Computed values

With r2SCAN+rVV10, we obtain for a free-standing (111) film of 5 cation layers cut from monoclinic (P21/c) HfO2 (with 1 H2O taken up on each face per 49 Å² cell) (remark: this method missed its lab check) a surface energy (mean of both faces, relative to the crystal and free H2O at 0 K) of 1.1 J/m² and an energy change from the bare film (per H2O taken up, negative if favorable) of -1.896 eV.

Calculations on a free-standing (10-10) film of 6 cation layers cut from wurtzite (P63mc) ZnO (2×1 cell, with 1 H2O taken up on each face per 34 Å² cell) with r2SCAN+rVV10 (remark: this method missed its lab check) yield a surface energy (mean of both faces, relative to the crystal and free H2O at 0 K) of 0.6 J/m² and an energy change from the bare film (per H2O taken up, negative if favorable) of -1.364 eV.

With r2SCAN on r2SCAN+rVV10 geometries, we obtain for a free-standing (001) film of 6 cation layers cut from monoclinic (P21/c) ZrO2 (with 2 × (O replaced by 2 F) on each face per 27 Å² cell) (remark: not checked against measurements) a surface energy (mean of both faces, relative to the crystal and free HF and H2O at 0 K) of -1.1 J/m², an energy relative to the bulk monoclinic (P21/c) phase and free HF and H2O at 0 K of -306.6 meV per cation, an energy change from the bare film (per O replaced by 2 F, taking up HF and giving off H2O, negative if favorable) of -2.243 eV and a magnitude of the difference between its faces' vacuum levels of 0.00 eV.

With r2SCAN on r2SCAN+rVV10 geometries, we obtain for a substrate-free Hf$_{0.5}$Zr$_{0.5}$O$_2$ film 6 cation layers thick, cut parallel to the (001) plane of the monoclinic P21/c crystal (Hf and Zr in alternate planes, with 1 × (O replaced by NH) on each face per 27 Å² cell) (remark: not checked against measurements) a surface energy (mean of both faces, relative to the crystal and free NH3 and H2O at 0 K) of 2.3 J/m², an energy relative to the bulk monoclinic (P21/c) phase and free NH3 and H2O at 0 K of 648.5 meV per cation, an energy of the crystal that it was cut from relative to the bulk monoclinic (P21/c) phase of 0.3 meV per cation and an energy change from the bare film (per O replaced by NH, taking up NH3 and giving off H2O, negative if favorable) of 1.117 eV.

With RPBE//rev-vdW-DF2, we obtain for a (201)-oriented HfSi surface [Pnma] (outer planes as cut: Hf/Hf/HfSi/Si at depths of 0.0/0.1/0.7/1.4 Å, axes: 6.9 × 3.8 × 5.2 Å) (remark: not checked against measurements) a surface energy (at mid-range chemical potentials) of 2.3 J/m².

With LDA on r2SCAN+rVV10 geometries, we obtain for a free-standing (001) film of 7 cation layers cut from brookite (Pbca) TiO2 (indexed on a 9.2 × 5.4 × 5.1 Å cell, bare) (remark: not checked against measurements) a surface energy (mean of both faces) of 1.3 J/m² and a magnitude of the difference between its faces' vacuum levels of 0.00 eV.

With RPBE on rescaled PBEsol geometries, we obtain for the (501) surface of Mo [Im-3m] (unreconstructed, vicinal to (100)) (remark: not checked against measurements) a surface energy of 3.0 J/m². As measured, Mo (bcc, Im-3m) has a mean surface energy of 2.2 J/m².

With RPBE on rescaled PBEsol geometries, we obtain for the (6 -1 1) surface of RuAl [Pm-3m] (unreconstructed, vicinal to Al-ended (100), lowest-energy edge termination in PBEsol at midway chemical potentials, whose least coordinated atom is Al with 6 neighbours, stoichiometric) (remark: not checked against measurements) a surface energy (chemical potentials midway between the pure elements' limits) of 1.4 J/m².

With RPBE on rescaled PBEsol geometries, we obtain for the (2 2 $\bar{1}$) face of WSi$_2$ (C11b structure, unreconstructed, vicinal to (110), third lowest-energy edge termination in PBEsol at midway chemical potentials, whose least coordinated atom is W with 5 neighbours, with 1 fewer Si atom per period than the crystal and its terraces would have) (remark: not checked against measurements) a surface energy (chemical potentials midway between the pure elements' limits) of 2.4 J/m².

Calculations on a free-standing (100) film of 2 cation layers cut from body-centred tetragonal (P42/mnm) GaN (indexed on a 5.5 × 5.5 × 3.2 Å cell, bare) with LDA on r2SCAN+rVV10 geometries (remark: not checked against measurements) yield a surface energy (mean of both faces) of 1.2 J/m², an energy relative to the bulk wurtzite (P63mc) phase of 764.3 meV per cation, an energy of the crystal that it was cut from relative to the bulk wurtzite (P63mc) phase of 124.9 meV per cation and a magnitude of the difference between its faces' vacuum levels of 0.00 eV.

With r2SCAN on r2SCAN+rVV10 geometries, we obtain for a free-standing (11-20) film of 6 cation layers cut from α (corundum, R-3c) Al2O3 (indexed on a 4.8 × 4.8 × 13.0 Å cell, with 4 HF taken up on each face per 36 Å² cell) (remark: not checked against measurements) a surface energy (mean of both faces, relative to the crystal and free HF at 0 K) of -1.4 J/m², an energy relative to the bulk α (corundum, R-3c) phase and free HF at 0 K of -250.3 meV per cation and an energy change from the bare film (per HF taken up, negative if favorable) of -2.021 eV.

Calculations on an unsupported MgO(100) film (NaCl structure, Fm-3m, 5 cation layers) (bare) with LDA on r2SCAN+rVV10 geometries (remark: not checked against measurements) yield a surface energy (mean of both faces) of 1.2 J/m², an energy relative to the bulk rock salt (Fm-3m) phase of 262.0 meV per cation and a magnitude of the difference between its faces' vacuum levels of 0.00 eV.